DFT-r2SCAN predicts that a Ga atom (bonded to 4 O; 2.59 Å from the defect) at interstitial H (charge -1; as a hydroxyl; nearest metals Zn at 2.3 Å, Ga at 2.3 Å, Ga at 2.5 Å, Ga at 2.6 Å and Zn at 2.9 Å) in amorphous InGaZnO4 (remark: such values missed their lab check; a learned potential made the glass; it may ionize in a larger cell; metals trap two of the electrons, and in HSE06 such forms are almost never as stable as charge +1) has a quadrupole coupling C_Q of ⁷¹Ga of 10.4 MHz and a field-gradient asymmetry η of 0.61.